DFT results

Q: What does optB88-vdW//rev-vdW-DF2 give for SiH<sub>2</sub>I<sub>2</sub>(ads) → SiHI<sub>2</sub>(ads) + H(ads) on Si-terminated TaSi<sub>2</sub>(10-12) (remark: not checked against measurements)?
A: The surface reaction energy ΔE, each adsorbate in its own cell is -0.41 eV.

Task: estimate the rev-vdW-DF2 result for the band of the Si-O stretch of O bonded to Hf and Si (mixed with the Hf-O stretch of O bonded to Hf and Si; motion of the slab's own bonds; one mode per cell) at the reacting site before the step O-Hf(C5H5)(NMe2)2* → O-HfH(C5H5)(NMe2)* + MeN=CH2 (earlier: HfCp(NMe2)3 binds at O-H and loses NMe2 as HNMe2) on α-cristobalite SiO<sub>2</sub>(101) slab bearing 4.9 single silanols (≡Si-OH) per square nanometer of surface (1.6 nm² cell).
Answer: average interatomic distance in the bonds that stretch 1.611 Å

Task: estimate the HSE06 hybrid DFT result for a nitrogen–silicon defect pair (N<sub>Ge</sub>–Si<sub>Ge</sub>) in germanium-I (net spin 1 μB at charge 0 and 0 μB at charge -1) (remark: the carrier changes its orbital on the way; such barriers missed their lab check, and real ones can be far lower).
Answer: Marcus activation energy for electron capture by the defect in charge state 0 0.03 eV and Marcus barrier height for hole trapping at the defect with charge -1 0.00 eV

Task: estimate the DFT-LDA result for w-GaN:Lu with Lu at 16.7% of cation sites ((0001) film at -1% biaxial strain, one quasi-random Ga40Lu8N48 cell, single domain) (remark: the same calculation in r2SCAN+rVV10 missed its lab check).
Answer: piezoelectric strain coefficient d<sub>33</sub>,f of a clamped thin film, normal to the film plane 3.26 pm/V